Formula, Space group, System, Functional, Remark, As 3d BE shift vs. pristine crystal [eV]
cubic boron arsenide, F-43m, "complex formed by an arsenic antisite on the boron site and the hydrogen interstitial (As_B–Hᵢ), charge -1, atom: As with 1 H at 1.58 Å and 4 As at 2.39 to 2.59 Å, part of the defect", HSE06 ΔSCF on r²SCAN geometries, such values missed their lab check; one k-point can split like atoms by about 0.3 eV, -1.14